Calculated properties

formula  space group  theory  ρ_calc [g/cm^3]
orthorhombic ordered In0.125Ga0.75Al0.125  Amm2, orthorhombic  r²SCAN  6.11